Computed values

V4CuNi3 [Fmm2] by N12 (remark: doubtful: it includes the strain energy of another functional's geometry) -> energy of mixing from VNi and VCu in the Pmma structure 9.425 meV/atom